Simulation summary

Within r²SCAN+rVV10, K2Cu2ThSe4 [C2/m] is found to have an average Bader charge of K of 0.80 e, an average Bader charge of Cu of 0.34 e, an average Bader charge of Th of 2.18 e and an average Bader charge of Se of -1.11 e. Mn3RuIr12 [P4/mmm] was studied in DFT-r2SCAN, where its average Bader charge of Mn equals 1.02 e, its average Bader charge of Ru equals 0.41 e and its average Bader charge of Ir equals -0.29 e. Within DFT-r2SCAN, Pt2ScZr [Cmcm] is found to have an average Bader charge of Sc of 1.67 e, an average Bader charge of Zr of 1.82 e and an average Bader charge of Pt of -1.74 e. Within DFT-r2SCAN, Ba6Pd2Pt [Pnnm] is found to have an average Bader charge of Ba of 0.88 e, an average Bader charge of Pd of -1.71 e and an average Bader charge of Pt of -1.83 e. Within DFT-r2SCAN, La2NiPt3Sn4 [P-4m2] is found to have an average Bader charge of La of 1.64 e, an average Bader charge of Ni of -0.40 e, an average Bader charge of Pt of -1.45 e and an average Bader charge of Sn of 0.37 e. Within DFT-r2SCAN, B2Cu2O6Sr [I-42m] is found to have an average Bader charge of Sr of 1.69 e, an average Bader charge of Cu of 1.17 e, an average Bader charge of B of 2.41 e and an average Bader charge of O of -1.47 e. Hf3Sc5 [Pmm2] was studied in DFT-r2SCAN, where its average Bader charge of Sc equals 0.61 e and its average Bader charge of Hf equals -0.84 e. Within r²SCAN+rVV10, Ag2Ba2PSb [P-6m2] is found to have an average Bader charge of Ba of 1.34 e, an average Bader charge of Ag of -0.25 e, an average Bader charge of Sb of -0.93 e and an average Bader charge of P of -1.24 e. Mn2NiSi [F-43m] was studied in DFT-r2SCAN, where its average Bader charge of Mn equals 0.41 e, its average Bader charge of Ni equals -0.44 e and its average Bader charge of Si equals -0.38 e. Co2PtSe6 [C2/m] was studied in r²SCAN+rVV10, where its average Bader charge of Co equals 0.55 e, its average Bader charge of Pt equals 0.14 e and its average Bader charge of Se equals -0.21 e. Ca2Cl7Cs2Tl [I4/mmm] was studied in r²SCAN+rVV10, where its average Bader charge of Cs equals 0.87 e, its average Bader charge of Tl equals 0.83 e, its average Bader charge of Ca equals 1.58 e and its average Bader charge of Cl equals -0.82 e. Au4CsP2Rb [I-4m2] was studied in r²SCAN+rVV10, where its average Bader charge of Cs equals 0.81 e, its average Bader charge of Rb equals 0.84 e, its average Bader charge of Au equals -0.33 e and its average Bader charge of P equals -0.17 e. CuNdSe2 [P2_1/c] was studied in DFT-r2SCAN, where its average Bader charge of Nd equals 1.86 e, its average Bader charge of Cu equals 0.34 e and its average Bader charge of Se equals -1.10 e. Within r²SCAN+rVV10, Cl6InLaNa2 [R3] is found to have an average Bader charge of Na of 0.88 e, an average Bader charge of La of 2.12 e, an average Bader charge of In of 0.82 e and an average Bader charge of Cl of -0.78 e. C13H14F2N6O2 [P-1] was studied in r²SCAN+rVV10, where its average Bader charge of C equals 0.51 e, its average Bader charge of H equals 0.22 e, its average Bader charge of O equals -1.24 e, its average Bader charge of N equals -0.97 e and its average Bader charge of F equals -0.69 e. AlCa2Zn [Amm2] was studied in DFT-r2SCAN, where its average Bader charge of Ca equals 1.30 e, its average Bader charge of Zn equals -1.52 e and its average Bader charge of Al equals -1.08 e. NaZnInF4 [P21/m] was studied in DFT-r2SCAN, where its average Bader charge of Na equals 0.91 e, its average Bader charge of Zn equals 1.05 e, its average Bader charge of In equals 1.22 e and its average Bader charge of F equals -0.80 e. CeIr2P2Th [P-3m1] was studied in DFT-r2SCAN, where its average Bader charge of Ce equals 1.64 e, its average Bader charge of Th equals 1.95 e, its average Bader charge of Ir equals -1.07 e and its average Bader charge of P equals -0.73 e. Within DFT-r2SCAN, Tl2PtU3O12 [R-3m] is found to have an average Bader charge of Tl of 0.85 e, an average Bader charge of Pt of 1.81 e, an average Bader charge of U of 3.02 e and an average Bader charge of O of -1.05 e. Within DFT-r2SCAN, H6K2LiN3 [P4_2/m] is found to have an average Bader charge of K of 0.82 e, an average Bader charge of Li of 0.89 e, an average Bader charge of N of -1.38 e and an average Bader charge of H of 0.27 e. PdCuAu4 [C2/m] was studied in DFT-r2SCAN, where its average Bader charge of Pd equals 0.02 e, its average Bader charge of Cu equals 0.40 e and its average Bader charge of Au equals -0.11 e. Ta3VMo4 [P4/mmm] was studied in DFT-r2SCAN, where its average Bader charge of Ta equals 0.55 e, its average Bader charge of V equals 0.67 e and its average Bader charge of Mo equals -0.58 e. Sc2CoAu [P4/mmm] was studied in DFT-r2SCAN, where its average Bader charge of Sc equals 1.56 e, its average Bader charge of Co equals -1.16 e and its average Bader charge of Au equals -1.97 e. Within r²SCAN+U, AlCeK2O12Si4 [C2/c] is found to have an average Bader charge of K of 0.90 e, an average Bader charge of Ce of 2.24 e, an average Bader charge of Al of 2.58 e, an average Bader charge of Si of 3.33 e and an average Bader charge of O of -1.66 e. Within DFT-r2SCAN, Cr4VW3 [P4/mmm] is found to have an average Bader charge of V of 0.60 e, an average Bader charge of W of -0.32 e and an average Bader charge of Cr of 0.09 e. Ca4Pd3Si [Pmm2] was studied in DFT-r2SCAN, where its average Bader charge of Ca equals 1.36 e, its average Bader charge of Pd equals -1.50 e and its average Bader charge of Si equals -0.93 e. Sr6Si2ON [Fm-3m] was studied in r²SCAN+rVV10, where its average Bader charge of Sr equals 1.34 e, its average Bader charge of Si equals -2.25 e, its average Bader charge of O equals -1.56 e and its average Bader charge of N equals -2.01 e. Within DFT-r2SCAN, F4K2OTe [Cmcm] is found to have an average Bader charge of K of 0.91 e, an average Bader charge of Te of 2.54 e, an average Bader charge of O of -1.21 e and an average Bader charge of F of -0.79 e. Al7Hf3 [C2/m] was studied in DFT-r2SCAN, where its average Bader charge of Hf equals 0.70 e and its average Bader charge of Al equals -0.30 e. C28H40Cl4N2Nb [P1] was studied in r²SCAN+rVV10, where its average Bader charge of N equals -1.30 e, its average Bader charge of H equals 0.02 e, its average Bader charge of Nb equals 2.38 e, its average Bader charge of C equals 0.06 e and its average Bader charge of Cl equals -0.57 e. Within DFT-r2SCAN, La2Zn4Ga3Si [P-4m2] is found to have an average Bader charge of La of 1.47 e, an average Bader charge of Zn of -0.23 e, an average Bader charge of Ga of -0.47 e and an average Bader charge of Si of -0.62 e. SSe3Sn3 [P2_1/m] was studied in r²SCAN+rVV10, where its average Bader charge of Sn equals 1.09 e, its average Bader charge of Se equals -0.76 e and its average Bader charge of S equals -1.00 e.